{"formula": "AlAs₃GaIn₂Sb", "sg": "P1", "xc": "rev-vdW-DF2", "excess enthalpy over a mechanical mixture of I4̄ In₂GaAlAs₄ and I4̄ In₂GaAlSb₄ [meV/atom]": 14.13}